First-principles data

When Pd2InAl in Fm-3m is calculated with DFT-r2SCAN, the bulk modulus K is 152 GPa.